Simulation summary

Calculations on Y3ScMg12 in P4/mmm with r²SCAN yield a calculated band gap of 0.00 eV.
Calculations on Pt2HfSn in Cmcm with HSE yield a calculated band gap of 0.00 eV.
Calculations on AgZr2S4 in Fd-3m with HSE yield a calculated band gap of 0.00 eV.
Calculations on Sc4Pt3Cu in R-3m with r²SCAN yield a calculated band gap of 0.00 eV.
With r²SCAN, we obtain for W2RuIr in Pmma a calculated band gap of 0.00 eV.
With r²SCAN, we obtain for Ti3ZnAl2 in P4/mmm a calculated band gap of 0.00 eV.
Calculations on YHI2 in R3m with HSE yield a calculated band gap of 3.62 eV.
With GW (G0W0 from r2SCAN), we obtain for Y2AgAuS4 in P-6m2 a calculated band gap of 3.34 eV.
Calculations on GdYO3 in Pnma with HSE yield a calculated band gap of 6.16 eV.
With HSE, we obtain for Cd2ScPaO6 in R3 a calculated band gap of 4.13 eV.
With HSE, we obtain for Li2ZnF4 in C2/m a calculated band gap of 7.63 eV.
Calculations on C10H10CdCl2N2S2 in C2/c with HSE yield a calculated band gap of 3.30 eV.
With HSE, we obtain for C15H13BrN2 in P-1 a calculated band gap of 3.94 eV.
Calculations on CsIrV2O8 in P-3 with HSE yield a calculated band gap of 0.45 eV.
Calculations on C32H26N2O4 in P-1 with r2SCAN+rVV10 yield a calculated band gap of 0.98 eV.
With HSE, we obtain for ScPaSe4 in C2/m a calculated band gap of 1.96 eV.
With HSE, we obtain for CaAg2MgCl6 in R3 a calculated band gap of 4.44 eV.
Calculations on C14H22O4 in P21 with HSE yield a calculated band gap of 7.25 eV.
With r²SCAN, we obtain for HfTiRh2 in P4/mmm a calculated band gap of 0.00 eV.
With HSE, we obtain for YNbO2(SeO3)2 in Cmce a calculated band gap of 3.83 eV.
With r²SCAN, we obtain for CaCu4Zn8 in I4/mmm a calculated band gap of 0.00 eV.
Calculations on GdNpPO in Pmc21 with HSE yield a calculated band gap of 0.42 eV.
With HSE, we obtain for CuGeAsSe in R3m a calculated band gap of 0.00 eV.
Calculations on C11H10CuN4O5 in P-1 with HSE yield a calculated band gap of 3.67 eV.